Simulation summary

| crystal | case | functional | remark | result |
|---|---|---|---|---|
| clean (010)-oriented NiSi surface (Pnma convention, b shorter than a and c) | C atom (bonded to H, C and N, and to Ni of the surface) of intact adsorbed pyrrole, surface coverage 0.89 nm⁻² | r²SCAN ΔSCF on r²SCAN+rVV10 geometries | not checked against measurements; the thin slab distorts; the surface is metastable, as it has a lower form | core-level C 1s binding-energy shift (relative to C bonded to H, N and C in gaseous pyrrole, after adding the adsorbate-free surface's work function) -0.59 eV; initial-state part of the C 1s shift (relative to C bonded to H, N and C in gaseous pyrrole, after adding the adsorbate-free surface's work function) 2.28 eV; final-state (screening) part of the C 1s shift (relative to C bonded to H, N and C in gaseous pyrrole, after adding the adsorbate-free surface's work function) -2.87 eV |
| clean AlN(101̄0) slab | C atom (in C4H10Ga; bonded to 2 H, C and Ga; one of 2 alike) of reacted GaEt3 (split into C4H10Ga (on Al and N) and C2H5 (on Al)), surface coverage 1.08 nm⁻² | r²SCAN ΔSCF on r²SCAN+rVV10 geometries | not checked against measurements; other products may be lower | core-level C 1s binding-energy shift (relative to C bonded to 2 H, C and Ga in gaseous GaEt3) -0.14 eV; initial-state part of the C 1s shift (relative to C bonded to 2 H, C and Ga in gaseous GaEt3) 1.12 eV; final-state (screening) part of the C 1s shift (relative to C bonded to 2 H, C and Ga in gaseous GaEt3) -1.26 eV |
| amorphous SiO₂ with 4.1 OH groups/nm² | C atom (bonded to 2 H, O and C; one of 4 alike) of intact adsorbed Hf(OEt)4, surface coverage 0.34 nm⁻² | PBEsol ΔSCF on r²SCAN+rVV10 geometries | not checked against measurements; one small patch, and a learned potential made the glass; the surface is metastable, as it has a lower form; at best metastable, as a reacted form is lower | core-level C 1s binding-energy shift (relative to C bonded to 2 H, O and C in gaseous Hf(OEt)4) 0.00 eV |
| 0.25 ML O(hcp)/Ru(0001)-(2×2) | C atom (bonded to 3 H and Si; one of 3 alike) of intact adsorbed trimethyl(pyrrolidino)silane, surface coverage 0.99 nm⁻² | r²SCAN ΔSCF on r²SCAN+rVV10 geometries | not checked against measurements; the hole is probably overscreened in this small cell; a charge-transfer final state, so the main line may lie higher | core-level C 1s binding-energy shift (relative to C bonded to 3 H and Si in gaseous SiMe3(NC4H8), after adding the adsorbate-free surface's work function) 0.35 eV |